DFT results

## Mo(C6H6)* → Mo* + C6H6* on the Mo(111) surface
r2SCAN+rVV10//rev-vdW-DF2 results
remark: this method puts whole depositions too far uphill
ΔEr (each adsorbed species calculated separately): 0.46 eV

## adsorbate-free anatase TiO2(101), etch step (*F)(*O)TiF3 → the surface without it + TiF4(g) (TiF4 leaving; once the site has reacted with 4 HF), periodic surface cell, 1.16 nm² in area
rev-vdW-DF2//r2SCAN+rVV10 results
remark: not checked against measurements
ΔEr for forming the separated products: 1.11 eV